First-principles data

zinc-blende GeSi [F-43m], Zr on Si's site, ordered model, neutral, Zr relaxed off the site, 1e20 defects/cm³ by HSE06 (partly with r2SCAN force constants) + T-matrix and Boltzmann transport (remark: the same calculation in r2SCAN missed its lab check; from a small supercell, whose images affect the defect strongly; the real, disordered material conducts heat much less well) → mean phonon-defect scattering rate from the mass change alone (0.5 THz) 0.0073 ns⁻¹, mean phonon-defect scattering rate from the mass change alone (1 THz) 0.14 ns⁻¹, mean phonon-defect scattering rate from the mass change alone (1.5 THz) 0.94 ns⁻¹, mean phonon-defect scattering rate from the mass change alone (2 THz) 5.7 ns⁻¹, mean phonon-defect scattering rate from the mass change alone (3 THz) 38 ns⁻¹, mean phonon-defect scattering rate from the mass change alone (4 THz) 17 ns⁻¹
3C-silicon carbide, H_C defect, charge +1, H relaxed off the site, like an interstitial beside a vacancy, no free-carrier scattering, 1e20 defects/cm³ by r2SCAN + T-matrix and Boltzmann transport (remark: this method missed its lab check on dopants that give free carriers) → mean phonon-defect scattering rate from the mass change alone (2 THz) 0.0096 ns⁻¹, mean phonon-defect scattering rate from the mass change alone (3 THz) 0.049 ns⁻¹, mean phonon-defect scattering rate from the mass change alone (4 THz) 0.15 ns⁻¹, mean phonon-defect scattering rate from the mass change alone (6 THz) 0.77 ns⁻¹, mean phonon-defect scattering rate from the mass change alone (8 THz) 2.8 ns⁻¹, mean phonon-defect scattering rate from the mass change alone (12 THz) 6.0 ns⁻¹
BN (boron nitride) [F-43m], Fe_B defect, charge +1, no free-carrier scattering, 1e20 defects/cm³ by r2SCAN + T-matrix and Boltzmann transport (remark: this method missed its lab check on dopants that give free carriers) → mean phonon-defect scattering rate from the mass change alone (3 THz) 0.34 ns⁻¹, mean phonon-defect scattering rate from the mass change alone (4 THz) 1.3 ns⁻¹, mean phonon-defect scattering rate from the mass change alone (6 THz) 12 ns⁻¹, mean phonon-defect scattering rate from the mass change alone (8 THz) 120 ns⁻¹, mean phonon-defect scattering rate from the mass change alone (12 THz) 160 ns⁻¹, mean phonon-defect scattering rate from the mass change alone (16 THz) 69 ns⁻¹
zinc-blende gallium phosphide, C_Ga defect, charge +1, no free-carrier scattering, 1e20 defects/cm³ by HSE06 (partly with r2SCAN force constants) + T-matrix and Boltzmann transport (remark: the same calculation in r2SCAN missed its lab check on dopants that give free carriers) → mean phonon-defect scattering rate from the mass change alone (0.5 THz) 0.0059 ns⁻¹, mean phonon-defect scattering rate from the mass change alone (1 THz) 0.097 ns⁻¹, mean phonon-defect scattering rate from the mass change alone (1.5 THz) 0.52 ns⁻¹, mean phonon-defect scattering rate from the mass change alone (2 THz) 1.8 ns⁻¹, mean phonon-defect scattering rate from the mass change alone (3 THz) 14 ns⁻¹
wurtzite zinc oxide, As_O defect, neutral, 1 unpaired electron, 1e20 defects/cm³ by HSE06 (partly with r2SCAN force constants) + T-matrix and Boltzmann transport (remark: the same calculation in r2SCAN missed its lab check; leaves out scattering by the defect's spin or reorientation) → mean phonon-defect scattering rate from the mass change alone (1.5 THz) 0.72 ns⁻¹, mean phonon-defect scattering rate from the mass change alone (2 THz) 2.7 ns⁻¹, mean phonon-defect scattering rate from the mass change alone (3 THz) 17 ns⁻¹, mean phonon-defect scattering rate from the mass change alone (4 THz) 9.7 ns⁻¹
beta-gallium oxide, N_O defect, threefold (two tetrahedral Ga neighbors) O site, neutral, 1 unpaired electron, 1e20 defects/cm³ by r2SCAN + T-matrix and Boltzmann transport (remark: this method missed its lab check; leaves out scattering by the defect's spin or reorientation; the longest shear waves are probably too slow) → mean phonon-defect scattering rate from the mass change alone (1 THz) 6e-05 ns⁻¹
rutile tin dioxide, Y_Sn defect, charge -1, no free-carrier scattering, 1e20 defects/cm³ by PBEsol (partly with r2SCAN force constants) + T-matrix and Boltzmann transport (remark: the same calculation in r2SCAN missed its lab check on dopants that give free carriers) → mean phonon-defect scattering rate from the mass change alone (1.5 THz) 0.062 ns⁻¹, mean phonon-defect scattering rate from the mass change alone (2 THz) 0.23 ns⁻¹, mean phonon-defect scattering rate from the mass change alone (3 THz) 2.5 ns⁻¹, mean phonon-defect scattering rate from the mass change alone (4 THz) 8.1 ns⁻¹, mean phonon-defect scattering rate from the mass change alone (6 THz) 7.2 ns⁻¹, mean phonon-defect scattering rate from the mass change alone (8 THz) 11 ns⁻¹
zinc-blende aluminum arsenide [F-43m], Li_Al defect, charge -2, no free-carrier scattering, 1e20 defects/cm³ by PBEsol (partly with r2SCAN force constants) + T-matrix and Boltzmann transport (remark: the same calculation in r2SCAN missed its lab check on dopants that give free carriers; the change in the bonds probably reaches beyond the atoms calculated) → mean phonon-defect scattering rate from the mass change alone (0.5 THz) 0.0014 ns⁻¹, mean phonon-defect scattering rate from the mass change alone (1 THz) 0.025 ns⁻¹, mean phonon-defect scattering rate from the mass change alone (1.5 THz) 0.15 ns⁻¹, mean phonon-defect scattering rate from the mass change alone (2 THz) 0.78 ns⁻¹, mean phonon-defect scattering rate from the mass change alone (3 THz) 6.9 ns⁻¹, mean phonon-defect scattering rate from the mass change alone (4 THz) 9.4 ns⁻¹